First-principles data

## parallel bilayer of GaSe-type AlSe on GaSe midway between AbbA BccB and AbbA CaaC stacking, site letters run upward, cations lowercase and anions uppercase, layers constrained to equal in-plane lattice constants
LDA results
remark: not checked against measurements
ΔE$_{stack}$ w.r.t. AbbA BccB: 12.81 meV per unit cell
vertical distance between the nearest atomic planes of adjacent layers: 3.270 Å
Δφ (electrostatic potential in vacuum, above minus below): 39.0 mV

## bilayer of GaSe-type GaInS2 (S-In-Ga-S from the bottom) on GaSe in AbbA CaaC stacking, site letters run upward, cations lowercase and anions uppercase, layers constrained to equal in-plane lattice constants
LDA results
remark: not checked against measurements
ΔE$_{stack}$ w.r.t. AbbA BccB: -2.42 meV per unit cell
vertical distance between the nearest atomic planes of adjacent layers: 2.969 Å
Δφ (electrostatic potential in vacuum, above minus below): 293.4 mV
wavenumber of the rigid-layer shear mode: 15.4 cm^-1
interlayer breathing mode frequency in the rigid-layer approximation: 27.4 cm^-1